crystal, system, functional, remark, result
zinc-blende SiC, Cr_i, r2SCAN with HSE06 band edges, a lower state may be missing; such peaks were too low in GaN, luminescence band maximum for radiative capture of an electron by the defect with charge +2 1.07 eV
InGaZnO4 in the amorphous state, "Ga atom (neighbours O at 1.83, 1.85, 1.86 and 1.88 Å; nearest metal Zn at 2.83 Å; 2.54 Å from the defect) at interstitial H (charge 0; as H on metal; nearest metals Zn at 1.8 Å, Ga at 2.5 Å, Ga at 2.6 Å, Ga at 2.8 Å and Zn at 2.9 Å)", HSE06 on r2SCAN geometries, a learned potential made the glass; the structure isn't a minimum in HSE06; this method's Ga and In couplings were 30 to 70% too small in two measured radicals; the isotropic part lacks core polarization; this form is never the stable one in HSE06, isotropic hyperfine parameter for ⁶⁹Ga -34.3 MHz; smallest-magnitude principal component of the ⁶⁹Ga HFC tensor -33.5 MHz; principal ⁶⁹Ga hyperfine coupling constant of intermediate magnitude -34.1 MHz; largest-magnitude principal value of the ⁶⁹Ga hyperfine tensor -35.4 MHz
the aqueous equilibrium [Cu(H2O)4]⁺ + C6H4NO2⁻ ⇌ [Cu(C6H4NO2)(H2O)] + 3 H2O, "ligand, in any protonation state: picolinate", ωB97M-V/SMD//B3LYP-D4 with 12 explicit outer waters, this method missed its lab check; the method's mean absolute error on like measurements is 1.8 log units, log K for binding at 25 °C 5.1; ΔrG⦵(25 °C) -29.2 kJ mol⁻¹
Ta(NMe2)5 adsorbed on bare bixbyite Y2O3(111), "coverage 0.52 per nm², intact", rev-vdW-DF2//r2SCAN+rVV10, not checked against measurements, adsorption energy (negative if bound) -1.79 eV